Vacancy-assisted Cu migration in IrSi (Pnma, orthorhombic) (substitutional on the Ir site, paired with an Ir vacancy, b < a < c setting) was studied in RPBE on r2SCAN geometries (remark: not checked against measurements), where its Eb(solute–vacancy), with Eb > 0 for attraction equals 0.03 eV.